Computed values

At the r2SCAN meta-GGA level, PtPd₆Nb₂ in #12 shows a D(EF) with spin-orbit interaction of 0.54 per eV per atom.
According to r2SCAN meta-GGA, PdNi₂Nb₈Sb₄ in #121 has a D(EF) with spin-orbit interaction of 0.69 per eV per atom.
According to r2SCAN meta-GGA, AlIr₅Zr₂ in #55 has a D(EF) with spin-orbit interaction of 0.51 per eV per atom and a cohesive energy Ec including the spin-orbit interaction of 6.75 eV per atom.
At the r2SCAN+rVV10 level, Hg2SeS in P-4m2 shows a D(EF) with spin-orbit interaction of 0.00 per eV per atom.
At the r2SCAN meta-GGA level, AgPt₆Ni in #123 shows a D(EF) with spin-orbit interaction of 0.85 per eV per atom.
At the r2SCAN meta-GGA level, Os₃PaRb₂O₁₂ in #5 shows a D(EF) with spin-orbit interaction of 0.31 per eV per atom.
At the r2SCAN meta-GGA level, Ir₂EuSi₂ in #139 shows a D(EF) with spin-orbit interaction of 0.59 per eV per atom.
At the r2SCAN meta-GGA level, WVNb₆ in #38 shows a D(EF) with spin-orbit interaction of 0.97 per eV per atom and a cohesive energy Ec including the spin-orbit interaction of 6.28 eV per atom.
At the r2SCAN+rVV10 level, BiCa₂As₂ in #127 shows a D(EF) with spin-orbit interaction of 0.34 per eV per atom.
At the r2SCAN meta-GGA level, NiHf₂P₂ in #194 shows a D(EF) with spin-orbit interaction of 0.14 per eV per atom and a cohesive energy Ec including the spin-orbit interaction of 5.96 eV per atom.
At the r2SCAN+U level, Ni₃PaB₄O₁₂ in #5 shows a D(EF) with spin-orbit interaction of 0.10 per eV per atom.
At the r2SCAN+rVV10 level, InAgBa₄I₂ in #10 shows a D(EF) with spin-orbit interaction of 0.54 per eV per atom.
At the r2SCAN meta-GGA level, TaCuGa in Amm2 shows a D(EF) with spin-orbit interaction of 0.33 per eV per atom.
At the r2SCAN meta-GGA level, AgSnGe2Se4 in Fmm2 shows a D(EF) with spin-orbit interaction of 0.32 per eV per atom.
At the r2SCAN meta-GGA level, GaCoTh in #189 shows a D(EF) with spin-orbit interaction of 0.65 per eV per atom.
According to r2SCAN meta-GGA, Hf5ZnBi3 in P63/mcm has a D(EF) with spin-orbit interaction of 0.44 per eV per atom.
At the r2SCAN meta-GGA level, Ag₃Te₂ in #72 shows a D(EF) with spin-orbit interaction of 0.38 per eV per atom.
At the r2SCAN meta-GGA level, Sn₂RuSc₂ in #12 shows a D(EF) with spin-orbit interaction of 0.45 per eV per atom.
According to r2SCAN meta-GGA, AuCuMg₂ in #225 has a D(EF) with spin-orbit interaction of 0.27 per eV per atom.
According to r2SCAN meta-GGA, Sn₄IrRh₃La₂ in #115 has a D(EF) with spin-orbit interaction of 0.63 per eV per atom.
At the r2SCAN meta-GGA level, MnAu2Zn8 in Immm shows a D(EF) with spin-orbit interaction of 0.29 per eV per atom.
According to r2SCAN meta-GGA, CeBi2Cu2O4S2 in I4/mmm has a D(EF) with spin-orbit interaction of 0.49 per eV per atom.
At the r2SCAN meta-GGA level, Sr2Sc2Sn2O in I4/mmm shows a D(EF) with spin-orbit interaction of 0.05 per eV per atom.
According to r2SCAN+rVV10, HgTlNa₂Cl₆ in #146 has a D(EF) with spin-orbit interaction of 0.31 per eV per atom.